Simulation summary

In₃AlPAs₃ (Pmm2), at p = 2 GPa
functional: PBEsol
lowest ω_opt(Γ) (< 0 if imaginary): 41.52 cm⁻¹

Ba₂Zn₂SiPb (P6̄m2)
functional: MACE-MPA-0 (machine-learned potential)
Hill shear modulus: 18.12 GPa
Young's modulus (Voigt–Reuss–Hill average): 46.57 GPa
elastic constant C11: 67.25 GPa
elastic constant C12: 31.93 GPa
elastic constant C13: 22.70 GPa
elastic constant C33: 45.32 GPa